* NaLiSe (P4/nmm): PET-OMAD-S (machine-learned potential) Voigt–Reuss–Hill shear modulus 20.66 GPa, aggregate Young's modulus Y (VRH) 50.82 GPa, c<sub>11</sub> 65.71 GPa, c<sub>12</sub> 8.85 GPa, c<sub>13</sub> 19.92 GPa, c<sub>33</sub> 53.64 GPa
* LaCa<sub>2</sub>Se<sub>3</sub> (Immm): PET-OMAD-S (machine-learned potential) Voigt–Reuss–Hill shear modulus 28.11 GPa, aggregate Young's modulus Y (VRH) 72.13 GPa, Poisson's ratio (Voigt–Reuss–Hill average) 0.283, longitudinal wave speed c<sub>L</sub> in a polycrystal 4.369 km s⁻¹, S-wave velocity of the polycrystalline material 2.405 km s⁻¹, elastic Debye temperature θ<sub>D</sub> 269.5 K